With HISS, we obtain for a Si dangling bond (backed by two Si and one Ge, a model of the Pb1 centre) with added SH near the interface of SiO2 on Si0.75Ge0.25(001) strained to Si (1.0 Å into the Si0.75Ge0.25 from interface 1) (remark: one site in one model; the site was built around H, so may be tight; a lower structure may be missing; the passivant also bonds to other atoms; its depth differs with its charge; not checked against measurements) an energy released on binding a free SH radical (positive if bound), charge 0 throughout of 2.27 eV, an E_bind (> 0 for bound) with respect to free SH•, E_F at VBM(Si0.75Ge0.25) of 2.27 eV, a binding energy of SH relative to the free radical (positive = bound), Fermi energy at the Si0.75Ge0.25 gap centre of 2.27 eV and a SH removal energy to a free SH radical with E_F at the Si0.75Ge0.25 conduction-band minimum of 2.20 eV.